{"formula": "hexagonal CsHfO₄B", "sg": "P6̄2m, No. 189", "xc": "r2SCAN meta-GGA", "total magnetic moment per atom [μB per atom]": 0.0}
{"formula": "orthorhombic MoSrNaN₃", "sg": "Pna2₁, No. 33", "xc": "r2SCAN meta-GGA", "total magnetic moment per atom [μB per atom]": 0.0}
{"formula": "tetragonal Pd₉SrSb₂P₃", "sg": "P4mm, No. 99", "xc": "r2SCAN meta-GGA", "total magnetic moment per atom [μB per atom]": 0.0}
{"formula": "tetragonal SnMg₂S₄", "sg": "I4/mmm, No. 139", "xc": "DFT-LDA", "total magnetic moment per atom [μB per atom]": 0.0}
{"formula": "hexagonal GaPtSr₂Ge₂", "sg": "P6̄m2, No. 187", "xc": "DFT (PBEsol)", "total magnetic moment per atom [μB per atom]": 0.0}
{"formula": "cubic Ga₂Mg", "sg": "Fd3̄m, No. 227", "xc": "r2SCAN meta-GGA", "total magnetic moment per atom [μB per atom]": 0.0}
{"formula": "monoclinic In₂Ca₃N₄", "sg": "C2/m, No. 12", "xc": "r2SCAN meta-GGA", "total magnetic moment per atom [μB per atom]": 0.0}
{"formula": "Ac3PdPt2Sn3", "sg": "P-62m", "xc": "r2SCAN meta-GGA", "total magnetic moment per atom [μB per atom]": 0.0}
{"formula": "SrGaH5", "sg": "Pnma", "xc": "r²SCAN+rVV10", "total magnetic moment per atom [μB per atom]": 0.0}
{"formula": "monoclinic TaSr₂SbO₆", "sg": "P2₁/c, No. 14", "xc": "r2SCAN meta-GGA", "total magnetic moment per atom [μB per atom]": 0.0}
{"formula": "orthorhombic LiAlF₄ (lithium tetrafluoroaluminate)", "sg": "Cmc2₁, No. 36", "xc": "r2SCAN meta-GGA", "total magnetic moment per atom [μB per atom]": 0.0}
{"formula": "CaCuP", "sg": "P63/mmc", "xc": "PBE0", "total magnetic moment per atom [μB per atom]": 0.0}
{"formula": "trigonal Li₂TiF₆ (lithium hexafluorotitanate)", "sg": "P3̄1m, No. 162", "xc": "r2SCAN meta-GGA", "total magnetic moment per atom [μB per atom]": 0.0}
{"formula": "hexagonal InSc₂", "sg": "P6₃/mmc, No. 194", "xc": "r2SCAN meta-GGA", "total magnetic moment per atom [μB per atom]": 0.3}
{"formula": "orthorhombic PdK₃Cl₅", "sg": "Pnma, No. 62", "xc": "r²SCAN+rVV10", "total magnetic moment per atom [μB per atom]": 0.0}
{"formula": "NaAlWO5", "sg": "Cc", "xc": "DFT (PBEsol)", "total magnetic moment per atom [μB per atom]": 0.0}
{"formula": "orthorhombic GaLiTeCl₂", "sg": "Pmn2₁, No. 31", "xc": "r2SCAN meta-GGA", "total magnetic moment per atom [μB per atom]": 0.0}
{"formula": "tetragonal Tl₄Sm₂Na₃", "sg": "I4/mmm, No. 139", "xc": "r2SCAN meta-GGA", "remark": "4f moments left out; the magnetic order is undecided", "total magnetic moment per atom [μB per atom]": 0.1}
{"formula": "Nb2AsS2", "sg": "R3m", "xc": "r2SCAN meta-GGA", "total magnetic moment per atom [μB per atom]": 0.0}
{"formula": "tetragonal InCu₂Hf₂", "sg": "P4/mbm, No. 127", "xc": "r2SCAN meta-GGA", "total magnetic moment per atom [μB per atom]": 0.0}
{"formula": "tetragonal BiTl₂Sr", "sg": "P4/mmm, No. 123", "xc": "r2SCAN meta-GGA", "total magnetic moment per atom [μB per atom]": 0.0}
{"formula": "triclinic Si₁₀O₁₉", "sg": "P1, No. 1", "xc": "r2SCAN meta-GGA", "total magnetic moment per atom [μB per atom]": 0.0}
{"formula": "tetragonal CuKTe₂", "sg": "P4/nmm, No. 129", "xc": "r2SCAN meta-GGA", "total magnetic moment per atom [μB per atom]": 0.0}
{"formula": "orthorhombic BiCaI", "sg": "Cmcm, No. 63", "xc": "r²SCAN+rVV10", "total magnetic moment per atom [μB per atom]": 0.0}
{"formula": "monoclinic Ag₃CsS₂", "sg": "C2/m, No. 12", "xc": "r2SCAN meta-GGA", "total magnetic moment per atom [μB per atom]": 0.0}
{"formula": "cubic InRuLi₂", "sg": "F4̄3m, No. 216", "xc": "r2SCAN meta-GGA", "total magnetic moment per atom [μB per atom]": 0.0}
{"formula": "NaCa3Pd4N4", "sg": "P4/mmm", "xc": "r²SCAN+rVV10", "total magnetic moment per atom [μB per atom]": 0.0}
{"formula": "tetragonal CuAgRb₂I₄", "sg": "I4̄2m, No. 121", "xc": "r2SCAN meta-GGA", "total magnetic moment per atom [μB per atom]": 0.0}
{"formula": "RbNa3Mg4F12", "sg": "R32", "xc": "r2SCAN meta-GGA", "total magnetic moment per atom [μB per atom]": 0.0}
{"formula": "triclinic HgBaGe₂Se₆", "sg": "P1, No. 1", "xc": "r2SCAN meta-GGA", "total magnetic moment per atom [μB per atom]": 0.0}
{"formula": "Hf6Al7", "sg": "R-3m", "xc": "r2SCAN meta-GGA", "total magnetic moment per atom [μB per atom]": 0.0}
{"formula": "tetragonal Cu₂La₂Li", "sg": "P4/mbm, No. 127", "xc": "DFT (PBEsol)", "total magnetic moment per atom [μB per atom]": 0.0}